DFT results

AuF6Li in #148 by HSE06 with spin-orbit coupling => calculated E_g 4.29 eV
Cu6NbS8Ta in #115 by HSE06 hybrid DFT => calculated E_g 2.73 eV
Na3VO4 in Pmn21 by an optimally tuned hybrid => calculated E_g 7.27 eV
CaCeO8V2 in #119 by HSE06 hybrid DFT => calculated E_g 3.24 eV
FeO3Tl in #194 by HSE06 hybrid DFT => calculated E_g 1.79 eV
Al3PSe3 in #8 by HSE06 hybrid DFT => calculated E_g 1.83 eV
Ba3GaSnH5 in R3m by DD-RSH-CAM with spin-orbit coupling => calculated E_g 1.07 eV
Ca3Na2Sb4 in #4 by r2SCAN+rVV10 => calculated E_g 0.61 eV
As4O6 in #217 by HSE06+D3 => calculated E_g 4.38 eV [experimental value: As4O6 (phase not stated): band gap 4.0 eV (approximate value)]
Ag2Se in #62, start: HSE06 by GW (G0W0@HSE06) => calculated E_g 0.34 eV [experimental value: Ag2Se (β, orthorhombic, P212121): band gap 0.15 eV (bulk)]
ThPdSn in F-43m by r2SCAN meta-GGA => calculated E_g 0.43 eV
Cs2NiSb2 in #87 by HSE06 hybrid DFT => calculated E_g 0.00 eV